Simulation summary

r2SCAN predicts that a Ga atom (bonded to 6 O at 1.89 to 2.13 Å) in Ga-Zn-O in the amorphous phase (Ga:Zn at. ratio 5:1) (pristine structure from quench run 7) (remark: such values missed their lab check; a learned potential made the glass) has a ⁷¹Ga quadrupolar coupling constant C_Q of -22.3 MHz and a quadrupolar asymmetry of 0.59.
RPBE gives PtAl2 (Fm-3m) (fluorite-type structure, under a constant hydrostatic tension of 2 GPa, in shear on (001) along [110], other stresses relaxed, stress and strain counted from the hydrostatic state) (remark: not checked against measurements; in r2SCAN an instability sets in before the peak) an ideal shear strength (ISS) taken as the first peak in true stress of 12.7 GPa and a shear strain (engineering) at peak stress of 42 %.
PBEsol on r2SCAN geometries predicts that substitutional magnesium on an ruthenium site in a-Ru50Ti50 (arithmetic mean over sites) (remark: the same calculation in r2SCAN missed its lab check; a learned potential made the glass; only 2 sites gave a value; sites were chosen for an easy hop of the host's atom) has a ΔE_a vs Ru self-diffusion, vacancy hop (barrier difference − binding) of -0.18 eV.
r2SCAN+rVV10 predicts that the band of the O-H stretch of weakly hydrogen-bonded OH bonded to Si (the higher in wavenumber of 2 such; 2 modes per cell) at the reacting site before the step O-H* + Ir(EtCp)(cod) → O-Ir(cod)* + EtCpH (cod = 1,5-cyclooctadiene) on Q³ α-cristobalite SiO2(101) surface (4.9 SiOH nm⁻²) (cell area 1.6 nm²) (remark: not checked against measurements) has an absolute IR intensity A per cell (E-field perpendicular to the surface) of 8.9 km/mol.
LAK on r2SCAN geometries gives a Zn atom (bonded to 4 O; to 5 O without the defect; 2.28 Å from the defect) at an O vacancy (charge +2; the missing O was bonded to 1 Ga and 3 Zn; nearest metals Zn at 2.1 Å, Zn at 2.3 Å, Zn at 2.5 Å, Ga at 3.1 Å and Zn at 3.3 Å) in Ga-Zn-O in the amorphous phase (Ga:Zn at. ratio 1:2) (remark: such values missed their lab check; a learned potential made the glass; includes a lasting rearrangement of the glass) a ⁶⁷Zn NQCC (C_Q) of 18.6 MHz.
rev-vdW-DF2 gives an ordered monolayer of the aminosilane C22H49NSi (O-H* + R-SiMe2(NMe2) → O-SiMe2R* + HNMe2, R = octadecyl) on hydroxylated monoclinic ZrO2 (-111) with a bridging OH coverage of 4.5 per nm² (1-molecule cell, 2.25 molecules/nm²) (remark: this kind of calculation missed its lab check; such tilts were far too large; includes a rearrangement of the surface) a θ_tilt of the chains (vs surface normal) of 67 deg.
HSE06 gives an isolated Ni adatom on a freestanding 2H-phase WSe2 monolayer biaxially stretched by 4% (remark: the same atoms are lower as another defect; such sites, shapes and spins missed their lab check) a total magnetic moment (spin only) in charge state +1 of 1 μ_B, a nearest-neighbor Ni–Se distance in charge state +1 of 2.36 Å, a perpendicular height of the Ni atom above the sheet's outermost atomic plane for q = +1 of 1.17 Å, a Q_B(Ni) at q = +1 of 0.51 e, a total magnetic moment (spin only) in charge state 0 of 0.0 μ_B and a nearest-neighbor Ni–Se distance in charge state 0 of 2.25 Å.
LAK on r2SCAN geometries predicts that an O atom (bonded to 3 In and 1 Zn; 2.71 Å from the defect) at an O vacancy holding two H (charge 0; as two H on metals; the missing O was bonded to 3 In and 1 Zn; nearest metals In at 2.0 Å, Zn at 2.1 Å, In at 2.2 Å, In at 2.3 Å and Zn at 3.6 Å) in amorphous In-Ga-Zn oxide (In:Ga:Zn = 2:1:2) (remark: such values missed their lab check; a learned potential made the glass) has a nuclear quadrupole coupling constant C_Q of ¹⁷O of -2.33 MHz.
optB86b-vdW predicts that AbA/BcB/CaC-stacked 3-layer WS2 (site letters run upward through the stack, cations lowercase and anions uppercase) (remark: not checked against measurements; this method probably binds layers somewhat too strongly) has a binding energy per interface between layers of 24.99 meV/Å^2.
ωB97M-V/C-PCM//B3LYP-D4 with no outer waters predicts that the one-electron reduction of [TiF3(OH)(H2O)2] to [TiF3(H2O)3] in water with uptake of one H⁺ (remark: the same calculation in ωB97M-V/SMD missed its lab check) has an E° vs SHE of -0.11 V.
r2SCAN predicts that an In atom (with a share of the trapped electrons; neighbours O at 2.08 and 2.13 Å; nearest metal Zn at 2.86 Å; 3.28 Å from the defect) at interstitial H (charge -1; as a hydroxyl; nearest metals Ga at 2.5 Å, Zn at 2.6 Å, Zn at 2.6 Å, Zn at 2.9 Å and Ga at 2.9 Å) in amorphous indium gallium zinc oxide with an atomic ratio of In:Ga:Zn = 1:1:4 (remark: not checked against measurements; a learned potential made the glass; it may ionize in a larger cell; metals trap two of the electrons, and in HSE06 such forms are almost never as stable as charge +1; without the cell's charged background, about 0.2 eV higher per unit of positive charge; with the core hole its sign may differ) has an initial-state In 1s core-level shift (CLS) from the mean In binding energy in the defect-free film of -0.06 eV and an initial-state In 1s core-level shift (CLS) from the same atom's binding energy in the pristine structure of -0.11 eV.
HSE06-D3//r2SCAN+rVV10 gives NH2 adsorbed on fluorinated anatase TiO2(001), with 4.7 terminal F per nm² (coverage 0.78 per nm², intact) (remark: not checked against measurements; the real surface's reconstruction is left out) an E_slab+ads − E_slab − E_ads,free of -0.87 eV.